Calculations on Hg4MgS4Se [No. 160] with mBEEF (remark: doubtful: the gap is so narrow that the bands may be inverted) yield a hole mass (harmonic mean over directions) of 0.123 m_e.

With HISS, we obtain for LiCuInAlSe4 [I-4] a hole mass (harmonic mean over directions) of 0.663 m_e, a shear modulus (Hill average) of 22.82 GPa, a Young's modulus (Hill average) of 59.55 GPa, an elastic constant C11 of 67.75 GPa, an elastic constant C12 of 39.01 GPa and an elastic constant C13 of 42.41 GPa.

Calculations on B2NP [P-4m2] with r2SCAN-L yield a hole mass (harmonic mean over directions) of 0.332 m_e.

Calculations on NaAg3ZrSe4 [P-43m] with SCAN yield a hole mass (harmonic mean over directions) of 0.639 m_e.